CuK2Br3 (Pnma) by Boltzmann equation in r2SCAN -> mean fractional phonon linewidth at T = 300 K from r²SCAN Boltzmann transport calculations 8.71 %
Cu3LaS3 (R-3) by HSE06 with independent particles, at long wavelengths -> long-wavelength birefringence in the independent-particle approximation with HSE06 bands 0.130, HSE06 independent-particle refractive index in the long-wavelength limit 2.69
Ti2V4O9 (P-3c1) by r2SCAN+U with independent particles and r2SCAN+U's gap, at long wavelengths -> zero-frequency birefringence at the independent-particle level 0.765, n(0) (IPA) 3.11
AlCa3N3 (P21/c) by a photodiode's simulation (drift-diffusion, with HSE06's gap and AMSET on r2SCAN's bands) -> photodetector bandwidth 4.87 GHz, bandwidth × quantum efficiency 4.87 GHz, photocurrent density at saturation 453.1 A/cm², quantum efficiency at a wavelength of 193 nm 100 %